DFT results

We ran DFT (r2SCAN) on the (101) surface of NbV4Mn5 [P4/mmm] (11.3 Å film) and found that its DOS near E_F (about ±0.2 eV) is 0.651 states/eV per atom. When a neutral magnesium vacancy (VMg) (site 2 of 3) in Mg₃CdZn₂S₆ [R3m] (48-atom supercell) is calculated with DFT (LDA) (remark: doubtful: the moment doesn't fit the electron count, so bands are partly filled on this k-mesh), the net μ_spin per cell is 1.667 μ_B and the maximum local spin moment is 0.466 μ_B. We ran OFR2 on BaMgGa₃ [I4̄m2] and found that its DOS near E_F (about ±0.2 eV) is 0.351 states/eV per atom. We ran r2SCAN+D3(BJ) on the (010) face of Cd₂Zn₃S₅ [Cm] (3.9-Å-thick slab) and found that its E_vac − E_VBM is 6.27 eV. We ran PET-OMAD-S (machine-learned potential) on Ti2Al3Pt3 [Pmmn] and found that its cell volume per atom is 15.1 Å^3/atom. We ran DFT (PBEsol) on Ni substituting for Co in Fe5CoPt4 [Pmmm] (1 in 4) and found that its substitution energy E_sub is -0.27 eV. When Na₄Cd₄As₃P [P4̄3m] is calculated with mTASK, the directionally averaged hole effective mass (harmonic mean) is 0.160 m_0. When SnHg₃Se₄ [I4̄2m] is calculated with DFT (r2SCAN), the enthalpy of formation is -0.19 eV per atom. We ran mTASK on the (010) face of Ag₂SiTe₃ [Cmc2₁] (11.4-Å-thick slab) and found that its E_vac − E_VBM is 5.04 eV. When the (100) face of Co₃Ni₂O₈ [C2/m] (13.3-Å-thick slab) is calculated with r2SCAN+rVV10, the vacuum work function is 5.65 eV. We ran DFT (PBEsol) on niobium replacing tantalum (NbTa) in TaW [P4/nmm] (sublattice concentration 1/16) and found that its DOS near E_F (about ±0.4 eV) is 0.694 states/eV per atom. We ran DFT (r2SCAN) on Ti₃Fe₂Pd [P4/mmm] and found that its enthalpy of formation is -0.32 eV per atom.